Relaxed structures from a DFT study of these cases, among others:
- a parallel bilayer of CdI2-type ZnCl2 in AbC AbC stacking; sites lettered from the bottom, anions in capitals
- a parallel bilayer of CdI2-type ZnCl2 in AbC BcA stacking; sites lettered from the bottom, anions in capitals
- a parallel bilayer of CdI2-type ZnCl2 midway between AbC AbC and AbC BcA stacking; sites lettered from the bottom, anions in capitals
- a parallel bilayer of CdI2-type ZnCl2 in AbC CaB stacking; sites lettered from the bottom, anions in capitals
- a parallel bilayer of CdI2-type ZnCl2 sliding from AbC AbC to AbC BcA stacking; sites lettered from the bottom, anions in capitals
- a parallel bilayer of CdI2-type ZnCl2 with its upper layer shifted 1/6 of the cell's long diagonal from AbC CaB stacking; sites lettered from the bottom, anions in capitals
- a parallel bilayer of CdI2-type ZnCl2 with its upper layer shifted 5/12 of the cell's long diagonal from AbC CaB stacking; sites lettered from the bottom, anions in capitals
- a parallel bilayer of CdI2-type ZnCl2 with its upper layer shifted 7/12 of the cell's long diagonal from AbC CaB stacking; sites lettered from the bottom, anions in capitals

They can include metastable forms, forms that only their symmetry keeps from distorting, and reference structures, such as a clean host or a free molecule. Many lattices were held, and may come from another functional.

A free-standing sheet (4 Cl and 2 Zn atoms), relaxed in r2SCAN+rVV10:
6
Lattice="3.054 -1.7632 0 3.054 1.7632 0 0 0 23" pbc="T T F"
Cl 0 0 6.935
Zn 2.036 0 8.305
Cl 4.072 0 9.675
Cl 4.072 0 13.325
Zn 0 0 14.695
Cl 2.036 0 16.065

A free-standing sheet (4 Cl and 2 Zn atoms), relaxed in r2SCAN+rVV10 with the layers' lateral shift held:
6
Lattice="3.054 -1.7632 0 3.054 1.7632 0 0 0 23" pbc="T T F"
Cl 0.007 0 7.048
Zn 2.041 0 8.417
Cl 4.06 0 9.787
Cl 5.102 0 13.213
Zn 1.013 0 14.583
Cl 3.047 0 15.952

A free-standing sheet (4 Cl and 2 Zn atoms), relaxed in r2SCAN+rVV10:
6
Lattice="3.054 -1.7632 0 3.054 1.7632 0 0 0 23" pbc="T T F"
Cl 0 0 7.214
Zn 2.036 0 8.584
Cl 4.072 0 9.952
Cl 0 0 13.048
Zn 2.036 0 14.416
Cl 4.072 0 15.786

A free-standing sheet (4 Cl and 2 Zn atoms), relaxed in r2SCAN+rVV10 with the layers' lateral shift held:
6
Lattice="3.054 -1.7632 0 3.054 1.7632 0 0 0 23" pbc="T T F"
Cl 6.105 0 7.184
Zn 2.034 0 8.554
Cl 4.077 0 9.923
Cl 0.504 0 13.077
Zn 2.547 0 14.446
Cl 4.584 0 15.816

A free-standing sheet (4 Cl and 2 Zn atoms), relaxed in r2SCAN+rVV10 with the layers' lateral shift held:
6
Lattice="3.054 -1.7632 0 3.054 1.7632 0 0 0 23" pbc="T T F"
Cl 6.107 0 7.164
Zn 2.035 0 8.535
Cl 4.074 0 9.903
Cl 1.016 0 13.097
Zn 3.055 0 14.465
Cl 5.091 0 15.836

A free-standing sheet (4 Cl and 2 Zn atoms), relaxed in r2SCAN+rVV10 with the layers' lateral shift held:
6
Lattice="3.054 -1.7632 0 3.054 1.7632 0 0 0 23" pbc="T T F"
Cl 0.002 0 7.183
Zn 2.037 0 8.553
Cl 4.07 0 9.921
Cl 1.529 0 13.079
Zn 3.562 0 14.447
Cl 5.597 0 15.817

A free-standing sheet (4 Cl and 2 Zn atoms), relaxed in r2SCAN+rVV10:
6
Lattice="3.054 -1.7632 0 3.054 1.7632 0 0 0 23" pbc="T T F"
Cl 0 0 7.213
Zn 2.036 0 8.584
Cl 4.072 0 9.951
Cl 2.036 0 13.049
Zn 4.072 0 14.416
Cl 0 0 15.787

A free-standing sheet (4 Cl and 2 Zn atoms), relaxed in r2SCAN+rVV10 with the layers' lateral shift held:
6
Lattice="3.054 -1.7632 0 3.054 1.7632 0 0 0 23" pbc="T T F"
Cl 6.102 0 7.047
Zn 2.032 0 8.417
Cl 4.083 0 9.787
Cl 3.043 0 13.213
Zn 5.094 0 14.583
Cl 1.024 0 15.953

A free-standing sheet (4 Cl and 2 Zn atoms), relaxed in rev-vdW-DF2:
6
Lattice="3.0739 -1.7747 0 3.0739 1.7747 0 0 0 23" pbc="T T F"
Cl 0 0 6.947
Zn 2.049 0 8.326
Cl 4.098 0 9.705
Cl 4.098 0 13.295
Zn 0 0 14.674
Cl 2.049 0 16.053

A free-standing sheet (4 Cl and 2 Zn atoms), relaxed in rev-vdW-DF2 with the layers' lateral shift held:
6
Lattice="3.0739 -1.7747 0 3.0739 1.7747 0 0 0 23" pbc="T T F"
Cl 0.009 0 7.047
Zn 2.053 0 8.426
Cl 4.086 0 9.806
Cl 5.136 0 13.194
Zn 1.021 0 14.574
Cl 3.065 0 15.953

A free-standing sheet (4 Cl and 2 Zn atoms), relaxed in rev-vdW-DF2:
6
Lattice="3.0739 -1.7747 0 3.0739 1.7747 0 0 0 23" pbc="T T F"
Cl 0 0 7.201
Zn 2.049 0 8.58
Cl 4.098 0 9.959
Cl 0 0 13.041
Zn 2.049 0 14.42
Cl 4.098 0 15.799

A free-standing sheet (4 Cl and 2 Zn atoms), relaxed in rev-vdW-DF2 with the layers' lateral shift held:
6
Lattice="3.0739 -1.7747 0 3.0739 1.7747 0 0 0 23" pbc="T T F"
Cl 6.143 0 7.178
Zn 2.047 0 8.557
Cl 4.105 0 9.935
Cl 0.506 0 13.065
Zn 2.563 0 14.443
Cl 4.615 0 15.822

A free-standing sheet (4 Cl and 2 Zn atoms), relaxed in rev-vdW-DF2 with the layers' lateral shift held:
6
Lattice="3.0739 -1.7747 0 3.0739 1.7747 0 0 0 23" pbc="T T F"
Cl 6.147 0 7.161
Zn 2.049 0 8.54
Cl 4.1 0 9.918
Cl 1.023 0 13.082
Zn 3.074 0 14.46
Cl 5.124 0 15.839

A free-standing sheet (4 Cl and 2 Zn atoms), relaxed in rev-vdW-DF2 with the layers' lateral shift held:
6
Lattice="3.0739 -1.7747 0 3.0739 1.7747 0 0 0 23" pbc="T T F"
Cl 0.001 0 7.173
Zn 2.05 0 8.552
Cl 4.097 0 9.93
Cl 1.539 0 13.07
Zn 3.586 0 14.448
Cl 5.634 0 15.827

A free-standing sheet (4 Cl and 2 Zn atoms), relaxed in rev-vdW-DF2:
6
Lattice="3.0739 -1.7747 0 3.0739 1.7747 0 0 0 23" pbc="T T F"
Cl 0 0 7.191
Zn 2.049 0 8.57
Cl 4.098 0 9.949
Cl 2.049 0 13.051
Zn 4.098 0 14.43
Cl 0 0 15.809

A free-standing sheet (4 Cl and 2 Zn atoms), relaxed in rev-vdW-DF2 with the layers' lateral shift held:
6
Lattice="3.0739 -1.7747 0 3.0739 1.7747 0 0 0 23" pbc="T T F"
Cl 6.14 0 7.045
Zn 2.046 0 8.424
Cl 4.109 0 9.803
Cl 3.063 0 13.197
Zn 5.126 0 14.576
Cl 1.032 0 15.955

A free-standing sheet (4 Cl and 2 Zn atoms), relaxed in optB86b-vdW:
6
Lattice="3.0654 -1.7698 0 3.0654 1.7698 0 0 0 23" pbc="T T F"
Cl 0 0 6.949
Zn 2.044 0 8.33
Cl 4.087 0 9.711
Cl 4.087 0 13.289
Zn 0 0 14.67
Cl 2.044 0 16.051

A free-standing sheet (4 Cl and 2 Zn atoms), relaxed in optB86b-vdW with the layers' lateral shift held:
6
Lattice="3.0654 -1.7698 0 3.0654 1.7698 0 0 0 23" pbc="T T F"
Cl 0.01 0 7.051
Zn 2.048 0 8.432
Cl 4.074 0 9.813
Cl 5.123 0 13.187
Zn 1.018 0 14.568
Cl 3.056 0 15.949

A free-standing sheet (4 Cl and 2 Zn atoms), relaxed in optB86b-vdW:
6
Lattice="3.0654 -1.7698 0 3.0654 1.7698 0 0 0 23" pbc="T T F"
Cl 0 0 7.201
Zn 2.044 0 8.582
Cl 4.087 0 9.962
Cl 0 0 13.038
Zn 2.044 0 14.418
Cl 4.087 0 15.799

A free-standing sheet (4 Cl and 2 Zn atoms), relaxed in optB86b-vdW with the layers' lateral shift held:
6
Lattice="3.0654 -1.7698 0 3.0654 1.7698 0 0 0 23" pbc="T T F"
Cl 6.126 0 7.176
Zn 2.042 0 8.557
Cl 4.094 0 9.938
Cl 0.504 0 13.062
Zn 2.557 0 14.443
Cl 4.603 0 15.824

A free-standing sheet (4 Cl and 2 Zn atoms), relaxed in optB86b-vdW with the layers' lateral shift held:
6
Lattice="3.0654 -1.7698 0 3.0654 1.7698 0 0 0 23" pbc="T T F"
Cl 6.13 0 7.16
Zn 2.043 0 8.54
Cl 4.089 0 9.92
Cl 1.02 0 13.08
Zn 3.066 0 14.46
Cl 5.11 0 15.84

A free-standing sheet (4 Cl and 2 Zn atoms), relaxed in optB86b-vdW with the layers' lateral shift held:
6
Lattice="3.0654 -1.7698 0 3.0654 1.7698 0 0 0 23" pbc="T T F"
Cl 0.001 0 7.172
Zn 2.044 0 8.552
Cl 4.085 0 9.933
Cl 1.535 0 13.067
Zn 3.576 0 14.448
Cl 5.619 0 15.828

A free-standing sheet (4 Cl and 2 Zn atoms), relaxed in optB86b-vdW:
6
Lattice="3.0654 -1.7698 0 3.0654 1.7698 0 0 0 23" pbc="T T F"
Cl 0 0 7.192
Zn 2.044 0 8.573
Cl 4.087 0 9.953
Cl 2.044 0 13.047
Zn 4.087 0 14.427
Cl 0 0 15.808

A free-standing sheet (4 Cl and 2 Zn atoms), relaxed in optB86b-vdW with the layers' lateral shift held:
6
Lattice="3.0654 -1.7698 0 3.0654 1.7698 0 0 0 23" pbc="T T F"
Cl 6.123 0 7.049
Zn 2.04 0 8.43
Cl 4.099 0 9.811
Cl 3.054 0 13.189
Zn 5.112 0 14.57
Cl 1.03 0 15.951

A free-standing sheet (4 Cl and 2 Zn atoms), relaxed in LDA:
6
Lattice="3.001 -1.7326 0 3.001 1.7326 0 0 0 23" pbc="T T F"
Cl 0 0 7.006
Zn 2.001 0 8.36
Cl 4.001 0 9.716
Cl 4.001 0 13.284
Zn 0 0 14.64
Cl 2.001 0 15.994

A free-standing sheet (4 Cl and 2 Zn atoms), relaxed in LDA with the layers' lateral shift held:
6
Lattice="3.001 -1.7326 0 3.001 1.7326 0 0 0 23" pbc="T T F"
Cl 0.005 0 7.128
Zn 2.003 0 8.482
Cl 3.994 0 9.837
Cl 5.009 0 13.163
Zn 0.998 0 14.518
Cl 2.996 0 15.872

A free-standing sheet (4 Cl and 2 Zn atoms), relaxed in LDA:
6
Lattice="3.001 -1.7326 0 3.001 1.7326 0 0 0 23" pbc="T T F"
Cl 0 0 7.294
Zn 2.001 0 8.649
Cl 4.001 0 10.004
Cl 0 0 12.996
Zn 2.001 0 14.351
Cl 4.001 0 15.706

A free-standing sheet (4 Cl and 2 Zn atoms), relaxed in LDA with the layers' lateral shift held:
6
Lattice="3.001 -1.7326 0 3.001 1.7326 0 0 0 23" pbc="T T F"
Cl 5.998 0 7.27
Zn 1.999 0 8.624
Cl 4.006 0 9.979
Cl 0.495 0 13.021
Zn 2.502 0 14.376
Cl 4.505 0 15.73

A free-standing sheet (4 Cl and 2 Zn atoms), relaxed in LDA with the layers' lateral shift held:
6
Lattice="3.001 -1.7326 0 3.001 1.7326 0 0 0 23" pbc="T T F"
Cl 6 0 7.25
Zn 2 0 8.604
Cl 4.004 0 9.959
Cl 0.998 0 13.041
Zn 3.002 0 14.396
Cl 5.003 0 15.75

A free-standing sheet (4 Cl and 2 Zn atoms), relaxed in LDA with the layers' lateral shift held:
6
Lattice="3.001 -1.7326 0 3.001 1.7326 0 0 0 23" pbc="T T F"
Cl 0.001 0 7.266
Zn 2.001 0 8.621
Cl 4 0 9.976
Cl 1.502 0 13.024
Zn 3.501 0 14.379
Cl 5.501 0 15.734

A free-standing sheet (4 Cl and 2 Zn atoms), relaxed in LDA:
6
Lattice="3.001 -1.7326 0 3.001 1.7326 0 0 0 23" pbc="T T F"
Cl 0 0 7.287
Zn 2.001 0 8.641
Cl 4.001 0 9.997
Cl 2.001 0 13.003
Zn 4.001 0 14.359
Cl 0 0 15.713

A free-standing sheet (4 Cl and 2 Zn atoms), relaxed in LDA with the layers' lateral shift held:
6
Lattice="3.001 -1.7326 0 3.001 1.7326 0 0 0 23" pbc="T T F"
Cl 5.998 0 7.126
Zn 1.999 0 8.481
Cl 4.007 0 9.836
Cl 2.995 0 13.164
Zn 5.004 0 14.519
Cl 1.004 0 15.874

A free-standing sheet (4 Cl and 2 Zn atoms), relaxed in r2SCAN+rVV10 with the layers' lateral shift held:
6
Lattice="3.054 -1.7632 0 3.054 1.7632 0 0 0 23" pbc="T T F"
Cl 3.053 1.757 7.113
Zn 2.035 -0.002 8.483
Cl 4.074 0.009 9.852
Cl 1.016 0.432 13.148
Zn 3.055 0.443 14.517
Cl 5.091 0.447 15.887
